Simulation summary

DFT (PBEsol) predicts that Ni7Nd2P4 (Pmn2_1, no. 31) has a Tc for a Coulomb pseudopotential of 0.10 with 4f moments neglected of 0.16 K and a Tc for a Coulomb pseudopotential of 0.16 with 4f moments neglected of 0.00 K.
DFT (r2SCAN) predicts that Au3Er (Pmmn, no. 59) has a Tc for a Coulomb pseudopotential of 0.10 with 4f moments neglected of 0.10 K and a Tc for a Coulomb pseudopotential of 0.16 with 4f moments neglected of 0.00 K.
DFT (r2SCAN) gives NiSmSi2 (Cmcm, no. 63) a Tc for a Coulomb pseudopotential of 0.10 with 4f moments neglected of 0.74 K and a Tc for a Coulomb pseudopotential of 0.16 with 4f moments neglected of 0.00 K.
DFT (r2SCAN) predicts that HoRh (Pm-3m) has a Tc for a Coulomb pseudopotential of 0.10 with 4f moments neglected of 0.00 K and a Tc for a Coulomb pseudopotential of 0.16 with 4f moments neglected of 0.00 K.
DFT (r2SCAN) predicts that Ni4TmP2 (P4_2/mnm, no. 136) has a Tc for a Coulomb pseudopotential of 0.10 with 4f moments neglected of 0.14 K and a Tc for a Coulomb pseudopotential of 0.16 with 4f moments neglected of 0.00 K.
DFT (r2SCAN) predicts that AuSmSb2 (P4/nmm, no. 129) has a Tc for a Coulomb pseudopotential of 0.10 with 4f moments neglected of 1.2 K and a Tc for a Coulomb pseudopotential of 0.16 with 4f moments neglected of 0.35 K.
DFT (r2SCAN) predicts that Cu4Er3Si4 (Immm, no. 71) has a Tc for a Coulomb pseudopotential of 0.10 with 4f moments neglected of 0.00 K and a Tc for a Coulomb pseudopotential of 0.16 with 4f moments neglected of 0.00 K.
DFT (r2SCAN) predicts that Ga12PtTb4 (Im-3m, no. 229) has a Tc for a Coulomb pseudopotential of 0.10 with 4f moments neglected of 0.00 K and a Tc for a Coulomb pseudopotential of 0.16 with 4f moments neglected of 0.00 K.
DFT (r2SCAN) gives GaPdDy (Pnma, no. 62) a Tc for a Coulomb pseudopotential of 0.10 with 4f moments neglected of 1.7 K and a Tc for a Coulomb pseudopotential of 0.16 with 4f moments neglected of 0.63 K.
DFT (r2SCAN) predicts that Al4NiEr (Cmcm, no. 63) has a Tc for a Coulomb pseudopotential of 0.10 with 4f moments neglected of 0.30 K and a Tc for a Coulomb pseudopotential of 0.16 with 4f moments neglected of 0.00 K.
DFT (r2SCAN) gives GaZnEr (P6_3mc, no. 186) a Tc for a Coulomb pseudopotential of 0.10 with 4f moments neglected of 0.00 K and a Tc for a Coulomb pseudopotential of 0.16 with 4f moments neglected of 0.00 K.
DFT (r2SCAN) predicts that HoTe3 (Cmcm) has a Tc for a Coulomb pseudopotential of 0.10 with 4f moments neglected of 2.5 K and a Tc for a Coulomb pseudopotential of 0.16 with 4f moments neglected of 1.1 K.